[r2SCAN+U] NaNiCrP₂O₈ (Cm): bulk modulus B = 99 GPa
[r2SCAN+rVV10] OsRu₂Ti₃P₃ (Pnma): bulk modulus B = 244 GPa
[DFT-r2SCAN] AlCu₅Ni₂ (P4/mmm): bulk modulus B = 172 GPa
[DFT-r2SCAN] HfAl₄MgN₆ (Cm): bulk modulus B = 181 GPa
[DFT-r2SCAN] rock-salt ZrS: bulk modulus B = 141 GPa
[DFT-r2SCAN] Mg₃ScB₈ (P6/mmm): bulk modulus B = 161 GPa
[DFT-r2SCAN] Li₂GeSe₃ (Amm2): bulk modulus B = 33 GPa
[r2SCAN+rVV10] Sn₂K₂O₃ (Pmmn): bulk modulus B = 31 GPa
[r2SCAN+rVV10] Ge₄Te₃Se (R3m): bulk modulus B = 38 GPa
[DFT-r2SCAN] BiSc₃Sb₂ (Cmcm): bulk modulus B = 68 GPa
[DFT-r2SCAN] Sc2PdSi3 (Fmmm): bulk modulus B = 114 GPa
[DFT-r2SCAN] MoPbO₄ (P2₁/c): bulk modulus B = 37 GPa; vs observed: MoPbO4 (scheelite type, I41/a): bulk modulus 64 GPa (298 K, K' fixed at 4)
[DFT-r2SCAN] AlGaNi₂ (Fm3̄m): bulk modulus B = 179 GPa
[r2SCAN+D4] Mo₆W (R3̄m): bulk modulus B = 284 GPa
[DFT-r2SCAN] Sc₂Mn₅S₈ (I4̄m2): bulk modulus B = 42 GPa
[r2SCAN+rVV10] RhSiSe (Pbca): bulk modulus B = 143 GPa
[r2SCAN+rVV10] FeMoGe (F4̄3m): bulk modulus B = 224 GPa
[DFT-r2SCAN] Zr₄ScB₄C₃ (P3̄m1): bulk modulus B = 216 GPa
[DFT-r2SCAN] alpha-W: bulk modulus B = 321 GPa; vs observed: bulk modulus 314 GPa (at low temperature)
[r2SCAN+rVV10] HfC₂N₄ (C2/c): bulk modulus B = 33 GPa
[DFT-r2SCAN] RbBiO3 (Pm-3m): bulk modulus B = 102 GPa
[r2SCAN+rVV10] pyrite-type ZnSe2 (Pa-3): bulk modulus B = 70 GPa
[DFT-r2SCAN] RaSiO₃ (C2/c): bulk modulus B = 63 GPa
[DFT-r2SCAN] Ag₂Li₃F₄ (R3̄m): bulk modulus B = 85 GPa
[DFT-PBEsol] HfB₄ (P4/mbm): bulk modulus B = 212 GPa
[DFT-r2SCAN] RhNbTa₂ (Fm3̄m): bulk modulus B = 226 GPa
[DFT-r2SCAN] alpha-Fe₂O₃ (R3̄c): bulk modulus B = 211 GPa; vs observed: bulk modulus 206.6 GPa (corundum)
[DFT-r2SCAN] Rh₃LaO₆ (Cmmm): bulk modulus B = 203 GPa
[DFT-r2SCAN] Ta3NbTc4 (Im-3m): bulk modulus B = 268 GPa
[r2SCAN+U] WLiO₂ (C2/c): bulk modulus B = 100 GPa
[r2SCAN+rVV10] TaCu₂AgS₄ (P4̄2m): bulk modulus B = 38 GPa
[DFT-r2SCAN] Mo3Al2Si4 (C222): bulk modulus B = 198 GPa